Calculated properties

1. gas-phase dissociative ionization e⁻ + nPrOH → CH3CH2CH2O + H⁺ + 2 e⁻, parent molecule: 1-propanol: CCSD(T)//ωB97X-D3(BJ) thermochemical threshold energy at 0 K 18.04 eV
2. amorphous silicon oxycarbide with 9% C and no H (modelled as Si42C10O64), one HCl molecule, at one cell's lowest site, centred 3.16 Å from the nearest atom of the undisturbed glass, closest contact H to O 1.96 Å: r2SCAN on r2SCAN+rVV10 geometries (remark: not checked against measurements; the glass is a bond-switching model; for the intact gas, which may also react with the glass) solution energy (from the free gas, negative if bound) -0.19 eV
3. low-density amorphous InGaZnO4 (5.24 g/cm³), Ga atom (neighbours O at 1.83, 1.84, 1.92 and 1.96 Å; nearest metal Zn at 3.12 Å; 1.78 Å from the defect) at an O vacancy (charge +2; the missing O was bonded to 2 Ga and 1 Zn; nearest metals Ga at 1.8 Å, Ga at 2.0 Å, Zn at 2.3 Å, Zn at 3.0 Å and Zn at 3.7 Å): HSE06 on r2SCAN geometries (remark: such values missed their lab check; a learned potential made the glass; includes a lasting rearrangement of the glass; the sign means little, as η is near 1) quadrupole coupling C_Q of ⁷¹Ga 17.0 MHz, field-gradient asymmetry η 0.99
4. calcium copper germanide CaCu2Ge2 in I4/mmm, no grain boundaries, completely diffuse surface scattering, orientation average: r2SCAN + a Boltzmann size-effect model (remark: not checked against measurements; its bulk resistivity comes from a calculation that missed its lab check) thin-film resistivity at 295 K (5 nm thick) 22.3 μΩ cm, thin-film resistivity at 295 K (10 nm thick) 16.5 μΩ cm, thin-film resistivity at 295 K (20 nm thick) 13.3 μΩ cm, thin-film resistivity at 295 K (50 nm thick) 11.4 μΩ cm
5. TiO2 (rutile phase, 8-f.u. supercell, 1 Ti replaced with Si), (110)-oriented film under +2% biaxial strain, space group P1, axes of the ideal rutile cell with a ≤ b: DFT-LDA (remark: not checked against measurements; for one orientation of the dopants) lattice constant a 4.526 Å, lattice constant b 4.527 Å, lattice constant c 2.952 Å, volume per formula unit 30.23 Å³, largest deviation of a cell angle from 90° 1.7 degrees
6. Cl-covered Si0.75Ge0.25(001)-2×1, coherently strained to Si (−1.0% in-plane strain), reaction H(g) + Cl* → HCl(g) (abstraction by a radical) at a surface Si atom, 2.36 nm² surface cell: rev-vdW-DF2//r2SCAN+rVV10 (remark: not checked against measurements; one random arrangement of the alloy) adsorption energy before reaction (negative if bound) -0.07 eV, reaction energy (from the separated reactants to the separated products) -0.50 eV, reaction energy (from the separated reactants to the adsorbed products, before desorption) -0.78 eV, desorption energy of the gaseous product 0.28 eV
7. Si2ON2 in Cmc21, S on N's site: DD-RSH-CAM (remark: the host's gap may be too wide; this method missed its lab check) transition level above valence band (+1/-1) 5.69 eV, transition level below conduction band (+1/-1) 2.41 eV, transition level above valence band (-1/-3) 6.84 eV, transition level below conduction band (-1/-3) 1.27 eV
8. an O vacancy near the interface of amorphous HfO2 on amorphous InGa3Zn2O8, 2.6 Å into the amorphous InGa3Zn2O8 from interface 2, at a site bonded to 1 Ga + 1 In + 1 Zn: HSE (remark: one site in one model) net spin moment (charge state +1) 1 μB, shortest distance across the vacancy, Zn-In (charge state +1) 3.59 Å, largest Hirshfeld spin of one atom, on In (charge state +1) 0.22 μB
9. oxygen vacancy in a metal-insulator-metal structure with amorphous Al2O3 and W(110) electrodes, in amorphous Al2O3, 8.4 Å from the outermost electrode layer at interface 2, site with 3 Al nearest neighbours, areal density 8.8×10¹³ cm⁻²: r²SCAN (remark: one site in one model; another charge is nearly as low; unstable Bader basins) number of Bader electrons that the electrode gains from the defect -0.03
10. 4H-SiC in P63mc, Ge on Si's site, 4H polytype, charge 0, on the Si site with 4 C at 1.89 to 1.90 Å, atom: C with 3 Si at 1.87 to 1.88 Å and 1 Ge at 1.96 Å, 2.0 Å from the defect: HSE06 ΔSCF on r2SCAN geometries (remark: such values missed their lab check) core-level C 1s binding-energy shift (relative to the same site in the perfect crystal) 0.04 eV, core-level C 1s binding-energy shift (relative to the mean over C's sites in the perfect crystal) 0.07 eV
11. unpassivated silicon (100) in the p(2×2) tilted-dimer structure, C atom (bonded to H and 2 C, and to Si of the surface; one of 2 alike) of intact adsorbed thiophene, at a coverage of 0.85/nm²: PBEsol ΔSCF on r2SCAN+rVV10 geometries (remark: its lab check passed, but had no case like this) core-level C 1s binding energy (from the vacuum level of the adsorbate-free surface, calibrated to one measured line) 289.31 eV
12. reaction of F⁻ with the SiGe oxide cluster model GeF3-OSiH3 that breaks the Ge–O bond in aqueous solution, plus 3 explicit H2O, etchant conc. 1 M, proceeding associatively: LC-ωPBE-D3(BJ)/SMD//B3LYP-D4 (remark: this method missed its lab check; the change with temperature is unreliable) log10 of the Eyring rate per bond in s⁻¹ (80 °C, 1 mol/L of etchant) 5.1
13. AlMe2Cl adsorbed on TiN(111), with a full layer of NH in the places of the next N, coverage 1.08 per nm², intact: rev-vdW-DF2 (remark: not checked against measurements; an idealized termination; counts from the monomer, though the vapour can be largely dimers; a bond of the surface opens) adsorption energy (negative if bound) -1.28 eV
14. gas-phase dissociation RhH(CO)4⁻ (rearranged) → Rh(CO)4 + H⁻: ωB97M-V//ωB97X-D3(BJ) (remark: not checked against measurements) dissociation energy at 0 K 2.48 eV
15. amorphous TiO2 with 4.1×10¹⁴ OH/cm², TiCl4 adsorbed on a full inhibitor layer of acetic acid (bound by AcOH + OH* → C2H3O2* + H2O; 4.1 per nm²), less one molecule per cell,, 1.46 nm² supercell: transition-state theory on optB88-vdW//r2SCAN+rVV10 (remark: not checked against measurements; one patch of a glass that a learned potential made; with estimated vibrations) Arrhenius activation energy of molecular desorption (250 °C) 0.82 eV, log10 of the rate constant of molecular desorption in s⁻¹ (150 °C) 7.7, log10 of the rate constant of molecular desorption in s⁻¹ (250 °C) 9.6, log10 of the rate constant of molecular desorption in s⁻¹ (350 °C) 10.9
16. free pair of neutral silicon and iodine atoms, lowest state found, impact parameter b = 0, vs. Ecm: scalar-relativistic PBE0 (remark: not checked against measurements) distance of closest approach (at 1 eV) 1.865 Å, distance of closest approach (at 3 eV) 1.788 Å, distance of closest approach (at 10 eV) 1.622 Å, distance of closest approach (at 30 eV) 1.391 Å, distance of closest approach (at 100 eV) 1.075 Å, distance of closest approach (at 300 eV) 0.807 Å
17. methylated amorphous SiO2 (a model of SiOCH), with 2.8 Si-CH3 and 1.4 OH per nm², reaction O-H* + Mo(NtBu)2(NMe2)2 → O-Mo(NtBu)(NHtBu)(NMe2)2* (Mo(NtBu)2(NMe2)2 = bis(tert-butylimido)bis(dimethylamido)molybdenum), 1.45 nm² cell: r2SCAN+rVV10 (remark: one patch of a glass that a learned potential made; the slab may have a lower form) Bader charge of the reacting H atom at the transition state 0.55 e, Bader charge of the reacting Mo atom at the transition state 2.31 e, Bader charge of the reacting N atom at the transition state -1.22 e
18. Co(Me-amd) adsorbed on Al/Co-terminated CoAl(110), Me-amd: N,N'-dimethylacetamidinate: RPBE//rev-vdW-DF2 (remark: the same calculation in rev-vdW-DF2 missed its lab check) formation energy (against Co(s), CH4(g), NH3(g) and H2(g)) 5.98 eV
19. aqueous Si(NHSiH3)(OSiH3)(OH)-NHSiH3 + HF reaction (Si–N cleavage, silicon oxynitride cluster model), plus 3 explicit H2O, etchant conc. 1 M, proceeding associatively: PBE0-D3(BJ)/SMD//B3LYP-D4 (remark: this method missed its lab check; ωB97M-V's Si-N barriers are far below those from measured etch rates) Gibbs energy barrier at 25 °C (largest rise from the reactants or any minimum reached first) 54.0 kJ/mol, log10 of the Eyring rate per bond in s⁻¹ (25 °C, 1 mol/L of etchant) 3.3
20. pristine NiAl(110), C atom (bonded to 3 H and C) of intact adsorbed BuSH, at a coverage of 1.08/nm²: PBEsol ΔSCF on r2SCAN+rVV10 geometries (remark: its lab check passed, but had no case like this; the hole is probably overscreened in this small cell) core-level C 1s binding energy (from the Fermi level, calibrated to one measured line) 284.95 eV
21. SiO2 on Si0.75Ge0.25(110) strained to Si, O vacancy (charge 0; 4.7 Å into the amorphous SiO2 from the interface; nearest its centre are Si at 1.2 Å, Si at 1.4 Å and O at 2.1 Å) in a stack: PBEsol on HSE06 geometries (remark: atoms' shifts narrowly missed their lab check; one small model of the interface) initial-state O 1s binding-energy shift caused by the defect (one atom 3.3 Å from the defect's centre) -0.02 eV, initial-state Si 2p binding-energy shift caused by the defect (one atom 3.4 Å from the defect's centre) 0.04 eV, initial-state Si 2p binding-energy shift caused by the defect (one atom 3.6 Å from the defect's centre) 0.03 eV, initial-state O 1s binding-energy shift caused by the defect (one atom 3.7 Å from the defect's centre) -0.06 eV, initial-state Si 2p binding-energy shift caused by the defect (one atom 3.7 Å from the defect's centre) -0.07 eV
22. GaN in P63mc, Sb on N's site at the extrinsic stacking fault on (0001), charge 0: r²SCAN Bader charge of Sb (on the site nearest the fault plane) -0.67 e, distance from Sb to its nearest atom (on the site nearest the fault plane) 2.364 Å, Bader charge of Sb (far from the fault) -0.71 e, distance from Sb to its nearest atom (far from the fault) 2.37 Å, relaxation volume (far from the fault) 24.5 Å³
23. bare Cu(111), reaction SiPh(OMe)3 → C9H13O3Si* + H* (by C-H scission; SiPh(OMe)3 = trimethoxy(phenyl)silane), 1.48 nm² cell: r2SCAN+rVV10 C-H distance at the transition state (a bond that the reaction breaks) 1.68 Å, lower bound on the transition state's imaginary frequency 1049 cm-1, zero-point correction to the transition-state energy (relative to the separated reactants) -0.20 eV
24. AlN(0001), with NH2 on three in four of the top Al atoms and NH3 on the rest, reaction N-H* + HfCpCl3 → N-Hf(C5H5)Cl2* + HCl (HfCpCl3 = trichloro(cyclopentadienyl)hafnium), 1.00 nm² cell: r2SCAN+rVV10 (remark: not checked against measurements; the polar slab has an unscreened field) reaction energy (from the separated reactants to the separated products) 0.12 eV